| compound | space group | case | theory | result |
|---|---|---|---|---|
| SrRuTeO$_6$ | P312 | - | PBEsol+DMFT | largest lasting moment of a d shell in the paramagnet 1.726 μB; largest instantaneous moment of a d shell 2.076 μB |
| NiHf | P31m | - | DFT-PBEsol | calculated band gap 0.00 eV |
| MgHg$_2$Zn$_2$Se$_5$ | I-4m2 | - | TPSSh | calculated band gap 1.17 eV |
| La$_2$Zr$_2$O$_7$ (lanthanum zirconate) | Fd-3m | - | DFT-PBEsol | calculated band gap 4.02 eV |
| Co$_2$Pd$_6$Ni | Fmmm | - | DFT-r2SCAN | density 10.89 g/cm³; mean distance to the nearest neighbour 2.610 Å; lattice constant a 3.836 Å; lattice constant b 11.23 Å; lattice constant c 11.53 Å; mean distance from the Pd site to its 12 nearest neighbours 2.718 Å |
| FeSi-type PtAl | - | -0.8% uniaxial strain along [001] | MEAM (force field) | energy relative to the unstrained cell 0.823 meV/atom; uniaxial stress, positive in tension -2.307 GPa |
| Cd$_2$Hg$_2$ZnSe$_3$S$_2$ | Cm | +2% biaxial strain in the (100) plane | DFT-HSE06 | longest distance from Hg to its first shell of neighbours 2.696 Å; strain normal to the (100) plane -1.981 % |
| Sc$_2$Hf$_3$Fe | P6$_3$/mmc | - | DFT (LDA) | density of states within about 0.4 eV of the Fermi level 1.470 states/eV per atom |
| Au$_2$NiSn | R3m | - | DFT-PBEsol | volume 17.9 Å³ per atom |
| SnCd$_4$Se$_4$Te | R3m | - | DFT-PBEsol | density of states within about 0.2 eV of the Fermi level 0.136 states/eV per atom |
| Tl2MnSnTe4 | I-42m | +1% biaxial strain in the (001) plane | BLYP | net magnetic moment 0.00 μB per atom |
| Sr$_2$ZrTiO$_6$ | P4/mmm | - | MACE-MPA-0+D3(BJ) (machine-learned potential) | volume 13.3 Å³ per atom |
| Y$_6$Ir$_4$AgAu | I4/mmm | - | DFT-HSE06 | volume 21.0 Å³ per atom |
| Sc$_3$Ir$_2$Mg$_3$ | P-62m | - | DFT-HSE06 | formation energy -0.59 eV per atom |
| FeIr8 | I4/mmm | - | DFT-r2SCAN | density 20.98 g/cm³; mean distance to the nearest neighbour 2.695 Å; lattice constant a 8.118 Å; lattice constant c 3.827 Å; mean distance from the Fe site to its 12 nearest neighbours 2.698 Å |
| C$_7$H$_5$P | Pc | +0.5% uniaxial strain along [010] | HSE06+D3 | volume 12.5 Å³ per atom |